Calculated properties

Formula; Case; Method; F-Al distance (additional bond between the two reactants) [Å]; F-Al Mayer bond order (additional bond between the two reactants); H-H distance (additional bond between the two reactants) [Å]; H-H Mayer bond order (additional bond between the two reactants); Total Hirshfeld charge on the first reactant's atoms [e]; Net spin population on the first reactant's atoms
post-reaction complex of the ligand exchange IrH2F4 + AlH3 → IrH3F3 + AlH2F in the gas phase; multiplicity: doublet; ωB97X-D3(BJ); 1.80; 0.68; 1.07; 0.30; -0.46; 0.04